| Compound | Case | Theory | Remark | Zn 2p3/2 CLS relative to the substrate component [eV] |
|---|---|---|---|---|
| hydroxylated wz-ZnO(0001) (5.6 μ-OH nm⁻²) | surface Zn atom (bonded to 4 O; 1.3 Å below the adsorbate-free surface's top heavy atom) beside intact adsorbed HCOOH, coverage 0.92 per nm² | HSE06 ΔSCF on r2SCAN+rVV10 geometries | the slab has an unscreened polarization field; the slab's own field lowers the top's lines by roughly 0.2 eV against the substrate's; at best metastable, as a reacted form is lower; a bond of the surface opens | 0.79 |